First-principles data

With r2SCAN+rVV10, we obtain for Hf2TeO6 (P2_1/c) a ΔEf of -2.9 eV/atom.
With DFT (r2SCAN), we obtain for W5AuBi (P4mm) a ρ_calc of 16.91 g cm⁻³, a decomposition energy ΔEd (compound minus competing phases) of 47 meV per atom and a Fermi-level density of states of 0.40 per eV per atom.